Simulation summary

1. amorphous Al2O3 bearing 7.2 OH groups per square nanometer, C atom (in a molecule with no bond to the surface; bonded to O and Ru; one of 3 alike) of intact adsorbed tricarbonyl(1,3-cyclohexadiene)ruthenium, 0.90 nm⁻² coverage: PBEsol ΔSCF on r2SCAN+rVV10 geometries (remark: its lab check passed, but had no case like this; one small patch, and a learned potential made the glass; the surface is metastable, as it has a lower form) core-level C 1s binding energy (from the vacuum level of the adsorbate-free surface, calibrated to one measured line) 292.72 eV
2. fluorinated monoclinic HfO2(-111), with 18.3 F per nm², C atom (bonded to 3 H, and to Hf of the surface) of intact adsorbed AlMe3, coverage 0.76 per nm²: r2SCAN ΔSCF on r2SCAN+rVV10 geometries (remark: its lab check passed, but had no case like this; the surface is metastable, as it has a lower form; partly dissociated, with a bond stretched by over 18%; at best metastable, as a reacted form is lower; a bond of the surface opens) core-level C 1s binding energy (from the vacuum level of the adsorbate-free surface, calibrated to one measured line) 290.15 eV